Simulation summary

Within LAK on r2SCAN geometries, an H atom (neighbours Ga at 1.72 Å (which has 4 O), In at 1.97 Å (4 O); nearest O at 2.45 and 2.48 Å) at interstitial H (charge -1; as H on metal; nearest metals Ga at 1.7 Å, In at 2.0 Å, In at 2.7 Å, Ga at 3.1 Å and Ga at 3.1 Å) in non-crystalline InGaZnO$_{4}$ formed by cooling at 270 kelvin per picosecond (remark: such values missed their lab check, which had only other elements; a learned potential made the glass; usually not the lowest form at this charge) is found to have a quadrupole coupling C_Q of ²H of 0.075 MHz and a field-gradient asymmetry η of 0.06.